{"formula": "HfTa2Nb2N5", "sg": "Amm2", "xc": "DFT-PBEsol", "remark": "doubtful", "E − E(I4mm order, 40% unlike pairs) [meV atom⁻¹]": 9.393}
{"formula": "Sn2CdMgPbS5", "sg": "#42", "case": "I4mm configuration, 0% heteroatomic pairs", "xc": "DFT-PBE", "E − E(I4mm order, 40% unlike pairs) [meV atom⁻¹]": 6.297}